MeSH adsorbed on bare Ru(0001), adsorbed without dissociation, 0.99/nm² by RPBE (remark: the same calculation in r2SCAN+rVV10 missed its lab check; at best metastable, as a reacted form is lower in r2SCAN+rVV10) → E_ads (negative for stable adsorption) -0.81 eV
bis(1-dimethylamino-2-propoxo)nickel adsorbed on hydroxylated α-Al2O3(0001), with 15.3 bridging OH per nm², adsorbed without dissociation, 0.73/nm² by r²SCAN+rVV10 (remark: not checked against measurements) → E_ads (negative for stable adsorption) -1.35 eV
CH3F adsorbed on OH-terminated amorphous SiO2 (4.1 OH nm⁻²), adsorbed without dissociation, 0.69/nm² by HSE06-D3//r²SCAN+rVV10 (remark: the same calculation in r2SCAN+rVV10 missed its lab check; one small patch, and a learned potential made the glass; the surface is metastable, as it has a lower form) → E_ads (negative for stable adsorption) -0.52 eV
SF4/Si(111):H, with each top-layer Si bonded to a single H, adsorbed without dissociation, 0.87/nm² by ωB97M-V//r²SCAN+rVV10 (remark: not checked against measurements) → E_ads (negative for stable adsorption) -0.21 eV
AlMe2Cl adsorbed on β-Si3N4(0001) with 6.0 F and 6.0 NH per nm², coverage 0.67 per nm², intact by rev-vdW-DF2//r²SCAN+rVV10 (remark: not checked against measurements; counts from the monomer, though the vapour can be largely dimers) → E_ads (negative for stable adsorption) -0.75 eV
SiMe2(NMe2)2 adsorbed on hydroxylated wurtzite ZnO(10-10), with 3.0 terminal OH, 3.0 bridging OH and 3.0 H2O per nm², adsorbed without dissociation, 0.75/nm² by rev-vdW-DF2//r²SCAN+rVV10 (remark: not checked against measurements) → E_ads (negative for stable adsorption) -0.68 eV
SiH3 on clean TiN(100), adsorbed without dissociation, 0.86/nm² by RPBE (remark: the same calculation in r2SCAN+rVV10 missed its lab check) → E_ads (negative for stable adsorption) -1.51 eV
(benzene)(1,3-cyclohexadiene)ruthenium adsorbed on W(110), with half a layer of O in threefold hollows (2×1), adsorbed without dissociation, 0.88/nm² by r²SCAN+rVV10 in VASP (remark: not checked against measurements; at best metastable, as a reacted form is lower in r2SCAN+rVV10) → E_ads (negative for stable adsorption) -0.91 eV
EtSH adsorbed on Ge(100)-(2×1), with one Cl on each dimer atom, coverage 0.78 per nm², intact by r²SCAN+rVV10 (remark: not checked against measurements) → E_ads (negative for stable adsorption) -0.27 eV
SiMe3(NHSiMe3) adsorbed on bare AlN(10-10), adsorbed without dissociation, 0.59/nm² by rev-vdW-DF2//r²SCAN+rVV10 (remark: not checked against measurements; at best metastable, as a reacted form is lower in r2SCAN+rVV10) → E_ads (negative for stable adsorption) -1.90 eV
acetylacetone (enol) adsorbed on fluorinated monoclinic HfO2(001), with 7.6 bridging F per nm², adsorbed without dissociation, 0.95/nm² by rev-vdW-DF2//r²SCAN+rVV10 (remark: not checked against measurements; one of several forms of this termination; the surface is metastable, as it has a lower form) → E_ads (negative for stable adsorption) -1.29 eV
NH3 adsorbed on Mo(110) precovered with 1.1 PhEt per nm², 1.75 nm² cell, PhEt: ethylbenzene by r²SCAN+rVV10//rev-vdW-DF2 (remark: the same calculation in rev-vdW-DF2 missed its lab check on clean surfaces) → adsorption energy (negative values indicate binding) -1.10 eV
H2O on anatase TiO2(101) after fluorination to 5.2 terminal and 5.2 bridging F per nm², adsorbed without dissociation, 0.86/nm² by HSE06-D3//r²SCAN+rVV10 (remark: not checked against measurements) → E_ads (negative for stable adsorption) -0.21 eV
atomic nitrogen adsorbed on the clean (111) facet of Ni, areal density of adsorbates: 1.20 nm⁻² by vdW-DF2 (remark: the same calculation in r2SCAN+rVV10 missed its lab check) → E_ads (negative for stable adsorption) -4.95 eV, E_ads (vs. ½ N2) 0.17 eV
SiH4 on GaN(0001), top Ga atoms three-quarters OH-terminated and one-quarter H2O-terminated, adsorbed without dissociation, 0.95/nm² by RPBE-D3//r²SCAN+rVV10 (remark: not checked against measurements; the slab has an unscreened polarization field; the surface is metastable, as it has a lower form; at best metastable, as a reacted form is lower in r2SCAN+rVV10) → E_ads (negative for stable adsorption) -0.19 eV
Hf(NEtMe)4 adsorbed on bare β-Ga2O3(010), adsorbed without dissociation, 0.49/nm² by rev-vdW-DF2//r²SCAN+rVV10 (remark: not checked against measurements; partly dissociated, with a bond stretched by over 18%; the surface is metastable, as it has a lower form; a bond of the surface opens) → E_ads (negative for stable adsorption) -4.40 eV
SiI2 on Si-terminated MnP-type RhSi(011), axes b < a < c by r²SCAN+rVV10//rev-vdW-DF2 (remark: the same calculation in rev-vdW-DF2 missed its lab check; some starts fell apart, so it may be short-lived) → adsorption energy (negative values indicate binding) -3.38 eV, formation energy relative to HI(g), SiH4(g) and H2(g) -3.20 eV
SiF3I on Ru/Si-terminated RuSi(110) (CsCl prototype) by r²SCAN+rVV10//rev-vdW-DF2 (remark: the same calculation in rev-vdW-DF2 missed its lab check) → adsorption energy (negative values indicate binding) -0.61 eV, formation energy relative to HF(g), SiH4(g), HI(g) and H2(g) -5.34 eV
Zr(NEtMe)4 adsorbed on bare Cu(111), adsorbed without dissociation, 0.67/nm² by rev-vdW-DF2 (remark: the same calculation in r2SCAN+rVV10 missed its lab check) → E_ads (negative for stable adsorption) -1.51 eV
SiCl4* on diamond(100)-2×1 with singly H-terminated dimer atoms, adsorbed without dissociation, 0.99/nm² by HSE06-D3//r²SCAN+rVV10 (remark: not checked against measurements) → E_ads (negative for stable adsorption) -0.41 eV
CO(ads) on CH3C-precovered Ir(111) with a CH3C areal density of 4.8 × 10^14 cm⁻², lateral cell area: 1.03 nm² by optB88-vdW//rev-vdW-DF2 (remark: the same calculation in rev-vdW-DF2 missed its lab check on clean surfaces) → adsorption energy (negative values indicate binding) -2.00 eV, adsorption energy relative to that on the clean surface (positive = destabilized) 0.13 eV
TiBr4 on the Si/Ti-terminated C54 TiSi2(131) surface (a < b < c setting) by rev-vdW-DF2 (remark: this method missed its lab check; some starts fell apart, so it may be short-lived) → adsorption energy (negative values indicate binding) -3.56 eV, formation energy referenced to solid Ti and gas-phase HBr and H2 -8.45 eV
GaMe3 adsorbed on bare Al(111), coverage 0.91 per nm², intact by r²SCAN+rVV10 (remark: this method missed its lab check; at best metastable, as a reacted form is lower in r2SCAN+rVV10) → E_ads (negative for stable adsorption) -0.58 eV
acetic acid molecule adsorbed on the bare (111) surface of Cu2O, adsorbed without dissociation, 0.81/nm² by r²SCAN+rVV10 → E_ads (negative for stable adsorption) -1.60 eV